ordered Rb0.5Na0.5YO2 (space group P63/mmc) was studied in r2SCAN, where its atomic volume equals 15.5 A^3/atom.
GeLaPd2 (space group Pnma) was studied in r2SCAN, where its atomic volume equals 19.9 A^3/atom.
AgAl16Hf16Ni31 (space group I-43m) was studied in r2SCAN, where its atomic volume equals 13.9 A^3/atom.
CoFe3 (space group P4/mmm) was studied in r2SCAN, where its atomic volume equals 11.5 A^3/atom.